Simulation summary

Compound & System & Method & Ionization energy [eV] \\
\hline
BiSbTe3 & two-dimensional structure, both in-plane lattice constants changed by +1.5% & PBE & 5.26 \\